{"compound": "CuCl2(001)", "system": "reaction Cu* + Cl* + CH3OH(g) → Cu(OCH3)* + HCl(g) at a top Cu atom (originally bonded to 4 Cl), 1.67 nm² cell", "method": "HSE06-D3(BJ)//r2SCAN+rVV10", "remark": "not checked against measurements; a lower magnetic state may exist; its electronic state is in doubt", "ligand uptake energy (negative = exothermic) [eV]": 0.40}
{"compound": "initially bare monoclinic HfO2(-111), then modified (added HCl: 3.1 per nm²)", "system": "recoil ejection of Cl from the surface, kick along the outward normal to the Cl atom, which has 1 Cl-Hf bond to the surface and is outermost, 1.31 nm² cell at 0 K, one trajectory after a recoil of 6.016 eV", "method": "r2SCAN molecular dynamics", "remark": "the fragment may still share charge with the slab where its flight was stopped", "elevation of Cl relative to its starting height at an elapsed time of 10.3 fs [angstrom]": 0.57, "elevation of Cl relative to its starting height at an elapsed time of 19.3 fs [angstrom]": 1.04, "elevation of Cl relative to its starting height at an elapsed time of 29.8 fs [angstrom]": 1.53, "elevation of Cl relative to its starting height at an elapsed time of 41.8 fs [angstrom]": 2.04, "elevation of Cl relative to its starting height at an elapsed time of 53.8 fs [angstrom]": 2.52}
{"compound": "disordered RuO2 layer on Ru(0001), with 3.8 OH per nm² (a model of ruthenium's native oxide)", "system": "HfCl4 adsorbed on a full inhibitor layer of acetic acid (bound by AcOH + OH* → C2H3O2* + H2O; 3.8 per nm²), less one molecule per cell,, 1.57 nm² cell", "method": "optB88-vdW//r2SCAN+rVV10", "remark": "not checked against measurements; a better pose may have been missed; its electronic state is in doubt; one patch of a glass that a learned potential made; the reference layer relaxed to a lower form", "adsorption energy of the intact molecule, negative when bound [eV]": -1.70}
{"compound": "zinc-blende indium(III) antimonide", "system": "Ta substitutional on In", "method": "DD-RSH-CAM", "remark": "an unsure finite-size correction; spin-orbit coupling matters here, and is left out; less sure for a partly filled d or f shell; this method missed its lab check", "trap level E_t − E_v (0/+1) [eV]": 0.12, "trap depth E_c − E_t (0/+1) [eV]": 0.32}